Simulation summary

Calculations on the gas-phase dissociative ionization e⁻ + VH(vinyl)3 → V(vinyl)3 + H⁺ + 2 e⁻ with PBE0-D3(BJ)//ωB97X-D3(BJ) (remark: not checked against measurements) yield a reaction threshold energy from thermochemistry at 0 K of 15.49 eV.
Calculations on the gas-phase dissociative ionization e⁻ + AlCl2(OPh) → AlCl(OPh) + Cl⁺ + 2 e⁻ with CCSD(T)//ωB97X-D3(BJ) (remark: not checked against measurements) yield a reaction threshold energy from thermochemistry at 0 K of 17.92 eV.
With r²SCAN-D4//ωB97X-D3(BJ), we obtain for the gas-phase dissociative electron attachment e⁻ + YCl2(NEt2) → YCl2⁻ + NEt2 (remark: not checked against measurements) a reaction threshold energy from thermochemistry at 0 K of 2.43 eV.
Calculations on the gas-phase dissociative ionization e⁻ + Co(EtCp)(OH) → Co(OH)⁺ + EtCp + 2 e⁻ with ωB97M-V//ωB97X-D3(BJ) (remark: not checked against measurements) yield a reaction threshold energy from thermochemistry at 0 K of 11.46 eV.
Calculations on the gas-phase dissociative ionization e⁻ + LaCl3(OMe2) → LaCl3⁺ + Me2O + 2 e⁻ with CCSD(T)//ωB97X-D3(BJ) (remark: not checked against measurements) yield a reaction threshold energy from thermochemistry at 0 K of 11.44 eV.
Calculations on the fragmentation of an isolated Fe(CO)3(N2) molecule into Fe(CO)3⁻ and N2 upon electron attachment with CCSD(T)//ωB97X-D3(BJ) (remark: not checked against measurements; some of this molecule's thresholds have a large triples correction; spin-contaminated; a ground state's spin is unsure) yield a reaction threshold energy from thermochemistry at 0 K of -0.94 eV.
Calculations on the gas-phase dissociative electron attachment e⁻ + As(NEt2)2(OH) → As(NEt2)(OH) + NEt2⁻ with ωB97M-V//ωB97X-D3(BJ) (remark: not checked against measurements) yield a reaction threshold energy from thermochemistry at 0 K of 1.86 eV.
With B2GP-PLYP-D3(BJ)//ωB97X-D3(BJ), we obtain for the gas-phase ion-pair formation e⁻ + BMe2(acac) → BMe(acac)⁺ + CH3⁻ + e⁻ (acac: acetylacetonato) (remark: not checked against measurements) a reaction threshold energy from thermochemistry at 0 K of 8.03 eV.
Calculations on electron-impact ion-pair formation from gas-phase GaCl2(NiPr2) yielding GaCl2⁻ and rearranged NiPr2⁺ with ωB97M-V//ωB97X-D3(BJ) (remark: not checked against measurements) yield a reaction threshold energy from thermochemistry at 0 K of 4.62 eV.
Calculations on the gas-phase ion-pair formation e⁻ + Te(NH2)(OtBu) → Te(OtBu)⁺ + NH2⁻ + e⁻ with CCSD(T)//ωB97X-D3(BJ) (remark: not checked against measurements) yield a reaction threshold energy from thermochemistry at 0 K of 9.63 eV.
With CCSD(T)//ωB97X-D3(BJ), we obtain for the gas-phase ion-pair formation e⁻ + SiH3(NsBu2) → SiH3⁻ + NsBu2⁺ (rearranged) + e⁻ (remark: not checked against measurements) a reaction threshold energy from thermochemistry at 0 K of 6.93 eV.
Calculations on the gas-phase ion-pair formation e⁻ + AsMe2(NEt2) → AsMe2⁻ + NEt2⁺ (rearranged) + e⁻ with B2GP-PLYP-D3(BJ)//ωB97X-D3(BJ) (remark: not checked against measurements) yield a reaction threshold energy from thermochemistry at 0 K of 6.85 eV.
With ωB97M-V//ωB97X-D3(BJ), we obtain for the gas-phase ion-pair formation e⁻ + AlMe2(NC4H8) → AlMe2⁻ + NC4H8⁺ (rearranged) + e⁻ (ligand: pyrrolidino) (remark: not checked against measurements) a reaction threshold energy from thermochemistry at 0 K of 8.37 eV.
Calculations on the gas-phase dissociative electron attachment e⁻ + BMe2(dmae) → BMe2⁻ + dmae (dmae: 2-dimethylaminoethoxo) with B2GP-PLYP-D3(BJ)//ωB97X-D3(BJ) (remark: not checked against measurements) yield a reaction threshold energy from thermochemistry at 0 K of 5.99 eV.
Calculations on the gas-phase dissociative ionization e⁻ + CoCp(SMe2) → Co(SMe2) + Cp⁺ + 2 e⁻ with PBE0-D3(BJ)//ωB97X-D3(BJ) (remark: not checked against measurements; a ground state's spin is unsure) yield a reaction threshold energy from thermochemistry at 0 K of 11.91 eV.
Calculations on the gas-phase dissociative ionization e⁻ + Te(NEt2)(OH) → Te(OH) + NEt2⁺ (rearranged) + 2 e⁻ with CCSD(T)//ωB97X-D3(BJ) (remark: not checked against measurements) yield a reaction threshold energy from thermochemistry at 0 K of 7.16 eV.